HSE gives the radium aluminum oxide RaAl₂O₄ (I4̄) a net magnetic moment μ of 0.0 μ_B/atom. r²SCAN predicts that La2MgGeO6 (R-3) has a net magnetic moment μ of 0.0 μ_B/atom. r²SCAN+U predicts that CaCrO(AsO₄) (C2/c) has a net magnetic moment μ of 0.0 μ_B/atom. r²SCAN gives SrHF (P4/nmm) a net magnetic moment μ of 0.0 μ_B/atom. r²SCAN gives the gadolinium zinc bromide GdZnBr₅ (I4̄) a net magnetic moment μ of 0.0 μ_B/atom. r²SCAN+D4 predicts that CH₃NCl₅ (P3̄) has a net magnetic moment μ of 0.0 μ_B/atom. r²SCAN+U predicts that the lead vanadium molybdenum oxide Pb₂VMoO₆ (P2₁/c) has a net magnetic moment μ of 0.0 μ_B/atom. r²SCAN predicts that the manganese nickel antimonide Mn₆NiSb₆ (P6̄2m) has a net magnetic moment μ of 1.7 μ_B/atom. rev-vdW-DF2 gives the titanium cadmium hydride Ti₂CdH₂ (I4/mmm) a net magnetic moment μ of 0.0 μ_B/atom. r²SCAN predicts that Ba2GdPaO6 (Fm-3m) (remark: the magnetic order is undecided) has a net magnetic moment μ of 0.7 μ_B/atom. r²SCAN predicts that intermetallic IrBi₂ (P2₁/c) has a net magnetic moment μ of 0.0 μ_B/atom. r²SCAN+rVV10 gives the tin selenide SnSe (P3m1) a net magnetic moment μ of 0.0 μ_B/atom. GGA-PBE predicts that Sc₄Ti₂GeSi₃ (Amm2) has a net magnetic moment μ of 0.0 μ_B/atom. r²SCAN+U predicts that the cesium sodium cerium iodide Cs₂NaCeI₆ (Fm3̄m) (remark: the magnetic order is undecided) has a net magnetic moment μ of 0.1 μ_B/atom. r²SCAN predicts that the cesium copper fluoride CsCuF₅ (Cc) has a net magnetic moment μ of 0.1 μ_B/atom. GGA-PBE predicts that K₂BiIO₆ (R3̄) has a net magnetic moment μ of 0.0 μ_B/atom. r²SCAN gives Mn₃Ir₃Ge₂B (P6̄2m) (remark: the magnetic order is undecided) a net magnetic moment μ of 0.0 μ_B/atom. GGA-PBE gives the yttrium nickel aluminum silicide Y₂Ni₃Al₄Si₆ (I4/mmm) a net magnetic moment μ of 0.0 μ_B/atom. r²SCAN+U gives the vanadium oxide VO (Pmmn) a net magnetic moment μ of 0.0 μ_B/atom. r²SCAN predicts that KNaFeO(PO₄) (Pbcn) has a net magnetic moment μ of 0.0 μ_B/atom. r²SCAN gives intermetallic TiMn₃Co₄ (Im3̄m) a net magnetic moment μ of 1.6 μ_B/atom. r²SCAN+U predicts that RbCr2F7 (Pmc21) has a net magnetic moment μ of 0.0 μ_B/atom. r²SCAN+rVV10 gives intermetallic K₂NaInBi₂ (P4̄m2) a net magnetic moment μ of 0.0 μ_B/atom. HSEsol gives LuCu2ScS4 (P2/m) a net magnetic moment μ of 0.0 μ_B/atom.